AuPbBi (space group P3m1) (on the lattice of AuSnBi) was studied in r2SCAN, where its lowest optical phonon at the zone centre (negative if imaginary) equals 75.83 cm⁻¹.
Within HSE06, rock-salt ScS (+3.6% strain along the [110] axis, no transverse cell relaxation) is found to have a lowest optical phonon at the zone centre (negative if imaginary) of 290.3 cm⁻¹.
orthorhombic MgSiN2 (space group Pna2_1) ((001) plane strained biaxially by +1.6%, remaining dimensions unchanged) was studied in r2SCAN, where its lowest optical phonon at the zone centre (negative if imaginary) equals 226.2 cm⁻¹, its mean electronic relative permittivity equals 4.115 and its long-wavelength refractive index (mean over directions) equals 2.029.
Within PBEsol, SrZrP2O8 (space group C2/m) is found to have a lowest optical phonon at the zone centre (negative if imaginary) of -41.50 cm⁻¹, a mean electronic relative permittivity of 3.111 and a long-wavelength refractive index (mean over directions) of 1.764.
Sr2Sc2O2S3 (space group C2/m) was studied in PBEsol, where its lowest optical phonon at the zone centre (negative if imaginary) equals 92.44 cm⁻¹, its mean electronic relative permittivity equals 5.650 and its long-wavelength refractive index (mean over directions) equals 2.377.
MgLaY (space group I4mm) was studied in PET-MAD-S 1.6 (machine-learned potential), where its lowest optical phonon at the zone centre (negative if imaginary) equals 46.87 cm⁻¹.
Within PBEsol, ordered Cs0.5KRb0.5AuP (space group Pm) (biaxial ε_∥ = -2%, (001) plane) is found to have a lowest optical phonon at the zone centre (negative if imaginary) of 45.30 cm⁻¹.
Within PBEsol, ordered Cd0.5Hg0.5S0.25Se0.75 (space group P3m1) is found to have a lowest optical phonon at the zone centre (negative if imaginary) of 20.26 cm⁻¹, a mean lattice thermal conductivity at 300 K of 1.230 W/(m K), a lattice thermal conductivity across the c axis at 300 K of 1.414 W/(m K), a lattice thermal conductivity along the c axis at 300 K of 0.861 W/(m K) and a mean lattice thermal conductivity at 300 K with a single isotope of each element of 1.240 W/(m K).